Simulation summary

SnIrCa [P4/nmm] by r²SCAN => nearest-neighbour Ir–Sn distance 2.69 angstrom, nearest-neighbour Ca–Ir distance 3.10 angstrom
In₂MoHf₅ [I4/mmm] by r²SCAN => calculated band gap including spin-orbit coupling 0.00 eV
CeMg2Si2 [P4/mmm] by r²SCAN => Ce 5d PDOS at E_F (states/eV/Ce atom) 0.30, Ce 4f PDOS at E_F (states/eV/Ce atom) 1.79, Si 3p PDOS at E_F (states/eV/Si atom) 0.14
Cu2FeF9 [P-3m1] by r2SCAN+U => calculated minimum direct energy gap 1.59 eV